First-principles data

An In atom (neighbours O at 2.02, 2.07, 2.12, 2.22 and 2.25 Å; nearest metal Ga at 3.07 Å; 2.33 Å from the defect) at an O vacancy (charge +2; the missing O was bonded to 3 In and 1 Zn; nearest metals In at 2.2 Å, In at 2.3 Å, In at 2.6 Å, Zn at 2.7 Å and Ga at 3.1 Å) in amorphous InGaZnO$_{4}$ generated with a cooling rate of 3 K/ps was studied in LAK on r²SCAN geometries (remark: such values missed their lab check, which had only other elements; a learned potential made the glass), where its ¹¹⁵In quadrupole coupling C_Q (eQV_zz/h) equals 92 MHz and its quadrupolar asymmetry equals 0.69.